Calculated properties

- Sn3BrF5 in P21/c: r2SCAN strongest infrared line 310 cm-1, strongest infrared line's intensity 544 km/mol, total infrared intensity 3794 km/mol, highest polar longitudinal frequency 477 cm-1
- lanthanum yttrium sulfide in Pnma: r2SCAN strongest infrared line 210 cm-1, strongest infrared line's intensity 937 km/mol, total infrared intensity 2862 km/mol, highest polar longitudinal frequency 333 cm-1